{"compound": "C₆H₁₆B₁₀", "space_group": "P1̄", "method": "r2SCAN+rVV10", "effective electron mass at 13° to the b* axis [m_0]": 1.3, "electron effective mass at 11° from [111] [m_0]": 1.5, "electron effective mass at 27° from [101̄] [m_0]": 14}
{"compound": "RbSrBiBr6", "space_group": "P-31c", "method": "r2SCAN+rVV10", "in-plane electron effective mass m*_ab [m_0]": 6.5, "electron effective mass m_e* along the c direction [m_0]": 17}